Computed values

interstitial hydrogen in amorphous indium gallium zinc oxide (In:Ga:Zn = 3:1:2), 168-atom cell, configuration 3 by DD-PBE0 + transition-state theory with r2SCAN prefactors (remark: a learned potential made the glass; the activation energy is too high, to judge by measurements; corrected for the glass's own relaxation) → log10 of the defect's diffusivity in cm²/s (charge +1, at 100 °C) -19.1, log10 of the defect's diffusivity in cm²/s (charge +1, at 200 °C) -15.4, log10 of the defect's diffusivity in cm²/s (charge +1, at 300 °C) -13.0, log10 of the defect's diffusivity in cm²/s (charge +1, at 400 °C) -11.3
a-Ga-Zn-O (Ga:Zn = 2:1) containing an H_i defect, 168-atom cell, configuration 5 by r2SCAN + transition-state theory (remark: a learned potential made the glass; the activation energy is too high, to judge by measurements) → log10 of the defect's diffusivity in cm²/s (charge +1, at 100 °C) -17.6, log10 of the defect's diffusivity in cm²/s (charge +1, at 200 °C) -14.3, log10 of the defect's diffusivity in cm²/s (charge +1, at 300 °C) -12.2, log10 of the defect's diffusivity in cm²/s (charge +1, at 400 °C) -10.7
an O vacancy in amorphous In-Ga-Zn oxide (In:Ga:Zn = 1:3:6), 154-atom sample no. 1 by r2SCAN + transition-state theory (remark: a learned potential made the glass; not checked against measurements) → log10 of the defect's diffusivity in cm²/s (at 100 °C, Fermi level at the conduction band minimum, with trapping at charge 0) -20.7, log10 of the defect's diffusivity in cm²/s (at 200 °C, Fermi level at the conduction band minimum, with trapping at charge 0) -16.4, log10 of the defect's diffusivity in cm²/s (at 300 °C, Fermi level at the conduction band minimum, with trapping at charge 0) -13.7, log10 of the defect's diffusivity in cm²/s (at 400 °C, Fermi level at the conduction band minimum, with trapping at charge 0) -11.8
oxygen vacancy in amorphous Ga–Zn–O (Ga:Zn = 1:5), 150-atom cell, configuration 4 by HSE06 (relaxed in HSE06) + transition-state theory with r2SCAN prefactors (remark: a learned potential made the glass; not checked against measurements) → log10 of the defect's diffusivity in cm²/s (at 100 °C, Fermi level at the conduction band minimum, with trapping at charge 0) -23.9, log10 of the defect's diffusivity in cm²/s (at 200 °C, Fermi level at the conduction band minimum, with trapping at charge 0) -19.0, log10 of the defect's diffusivity in cm²/s (at 300 °C, Fermi level at the conduction band minimum, with trapping at charge 0) -15.7, log10 of the defect's diffusivity in cm²/s (at 400 °C, Fermi level at the conduction band minimum, with trapping at charge 0) -13.4
interstitial hydrogen in amorphous InGaZnO4 quenched at 270 K/ps, 168-atom cell, configuration 4 by HISS + transition-state theory with r2SCAN prefactors (remark: a learned potential made the glass; the activation energy is too high, to judge by measurements) → log10 of the defect's diffusivity in cm²/s (charge +1, at 100 °C) -21.9, log10 of the defect's diffusivity in cm²/s (charge +1, at 200 °C) -17.6, log10 of the defect's diffusivity in cm²/s (charge +1, at 300 °C) -14.9, log10 of the defect's diffusivity in cm²/s (charge +1, at 400 °C) -12.9
vacant O site in amorphous In–Ga–Zn oxide (In:Ga:Zn = 2:3:1), 174-atom cell, configuration 2 by HISS + transition-state theory with r2SCAN prefactors (remark: a learned potential made the glass; not checked against measurements; the highest saddle's energy is only estimated; corrected for the glass's own relaxation) → log10 of the defect's diffusivity in cm²/s (charge +2, at 100 °C) -31.2, log10 of the defect's diffusivity in cm²/s (charge +2, at 200 °C) -24.8, log10 of the defect's diffusivity in cm²/s (charge +2, at 300 °C) -20.7, log10 of the defect's diffusivity in cm²/s (charge +2, at 400 °C) -17.8
interstitial hydrogen in amorphous indium gallium zinc oxide (In:Ga:Zn = 1:2:1), 171-atom cell, configuration 7 by r2SCAN + transition-state theory (remark: a learned potential made the glass; the activation energy is too high, to judge by measurements) → log10 of the defect's diffusivity in cm²/s (at 100 °C, Fermi level at the conduction band minimum, with trapping at charge -1) -17.7, log10 of the defect's diffusivity in cm²/s (at 300 °C, Fermi level at the conduction band minimum, with trapping at charge -1) -12.0, log10 of the defect's diffusivity in cm²/s (at 400 °C, Fermi level at the conduction band minimum, with trapping at charge -1) -10.5
interstitial hydrogen in amorphous indium gallium zinc oxide (In:Ga:Zn = 4:2:3), 168-atom cell, configuration 6 by DD-PBE0 + transition-state theory with r2SCAN prefactors (remark: a learned potential made the glass; the activation energy is too high, to judge by measurements) → log10 of the defect's diffusivity in cm²/s (charge +1, at 100 °C) -17.0, log10 of the defect's diffusivity in cm²/s (charge +1, at 200 °C) -13.7, log10 of the defect's diffusivity in cm²/s (charge +1, at 300 °C) -11.5, log10 of the defect's diffusivity in cm²/s (charge +1, at 400 °C) -10.0
interstitial H in amorphous In-Zn oxide (In:Zn = 5:1), mean over samples by HISS + transition-state theory with r2SCAN prefactors (remark: a learned potential made the glass; the activation energy is too high, to judge by measurements) → log10 of the defect's diffusivity in cm²/s (charge +1, at 100 °C) -18.6, log10 of the defect's diffusivity in cm²/s (charge +1, at 200 °C) -14.9, log10 of the defect's diffusivity in cm²/s (charge +1, at 300 °C) -12.5, log10 of the defect's diffusivity in cm²/s (charge +1, at 400 °C) -10.8
a-Ga-Zn-O (Ga:Zn = 5:1) containing an H_i defect, 174-atom cell, configuration 6 by DD-PBE0 + transition-state theory with r2SCAN prefactors (remark: a learned potential made the glass; the activation energy is too high, to judge by measurements) → log10 of the defect's diffusivity in cm²/s (at 100 °C, Fermi level at the conduction band minimum, with trapping at charge -1) -31.4, log10 of the defect's diffusivity in cm²/s (at 200 °C, Fermi level at the conduction band minimum, with trapping at charge -1) -24.8, log10 of the defect's diffusivity in cm²/s (at 300 °C, Fermi level at the conduction band minimum, with trapping at charge -1) -20.4, log10 of the defect's diffusivity in cm²/s (at 400 °C, Fermi level at the conduction band minimum, with trapping at charge -1) -17.4
a-In-Ga-O (In:Ga = 1:1) containing an H_i defect, 180-atom cell, configuration 7 by r2SCAN + transition-state theory (remark: a learned potential made the glass; the activation energy is too high, to judge by measurements) → log10 of the defect's diffusivity in cm²/s (charge +1, at 100 °C) -22.4, log10 of the defect's diffusivity in cm²/s (charge +1, at 200 °C) -17.8, log10 of the defect's diffusivity in cm²/s (charge +1, at 300 °C) -14.8, log10 of the defect's diffusivity in cm²/s (charge +1, at 400 °C) -12.7
oxygen vacancy in amorphous In–Ga–O (In:Ga = 2:1), 180-atom cell, configuration 1 by DD-PBE0 + transition-state theory with r2SCAN prefactors (remark: a learned potential made the glass; not checked against measurements) → log10 of the defect's diffusivity in cm²/s (charge +2, at 100 °C) -17.5, log10 of the defect's diffusivity in cm²/s (charge +2, at 200 °C) -14.0, log10 of the defect's diffusivity in cm²/s (charge +2, at 300 °C) -11.7, log10 of the defect's diffusivity in cm²/s (charge +2, at 400 °C) -10.0